Simulation summary

Task: estimate the one-shot HSE06 on r2SCAN+rVV10 orbitals and geometries result for a free-standing (101) film of 5 cation layers cut from tetragonal (P42/nmc) ZrO2 (indexed on a 3.6 × 3.6 × 5.2 Å cell, with 3 H2O taken up on each face per 45 Å² cell) (remark: not checked against measurements; sensitive to the arrangement of H; the k-mesh can miss a band edge).
Answer: electron affinity from the bulk CBM, averaged over both surfaces 1.42 eV